DFT results

We ran r²SCAN on the H-N interstitial pair in Cu (Fm3̄m, No. 225) (supercell, N_sites = 108) (remark: not checked against measurements) and found that its binding energy of the lowest-energy configuration found (positive = attractive) is 0.005 eV.